| Formula | System | Theory | Result |
|---|---|---|---|
| second transition state in the aqueous cleavage of the Si-C bond of Si(OSiH3)3-CH3 (a cluster model of a low-k organosilicate) by NH2O⁻ | 3 further explicit waters, etchant at 1 mol/L, associative path; at this point: Si-O forms | ωB97M-V/SMD//B3LYP-D4 | Si-C WBO (bond to leaving group) 0.72; intrinsic atomic orbital partial charge on the central silicon atom 1.72 e; IAO partial charge of the leaving carbon atom -0.91 e; Wiberg bond index of the forming Si–O bond 0.19 |
| second transition state in the aqueous cleavage of the Si-C bond of SiF3-CH2SiH3 (a cluster model of SiC or SiCO) by HF | 3 further explicit waters, etchant at 1 mol/L, associative path; at this point: Si-O forms, Si-C breaks and 2 H transfers | ωB97M-V/SMD//B3LYP-D4 | Si-C WBO (bond to leaving group) 0.50; intrinsic atomic orbital partial charge on the central silicon atom 2.03 e; IAO partial charge of the leaving carbon atom -1.10 e |
| intermediate in the aqueous cleavage of the Si-C bond of Si(OH)F2-CH2SiH3 (a cluster model of SiC or SiCO) by F⁻ | 3 further explicit waters, etchant at 1 mol/L, associative path; at this point: adduct | ωB97M-V/SMD//B3LYP-D4 | Si-C WBO (bond to leaving group) 0.74; intrinsic atomic orbital partial charge on the central silicon atom 1.91 e; IAO partial charge of the leaving carbon atom -1.13 e |
| the intermediate in the aqueous cleavage of the Si-C bond of Si(CH3)2(OH)-CH3 (a cluster model of a low-k organosilicate) by HF | 3 further explicit waters, etchant at 1 mol/L, dissociative path; at this point: with the bond broken and nothing in its place | ωB97M-V/SMD//B3LYP-D4 | Si-C WBO (bond to leaving group) 0.04; intrinsic atomic orbital partial charge on the central silicon atom 1.72 e; IAO partial charge of the leaving carbon atom -0.68 e |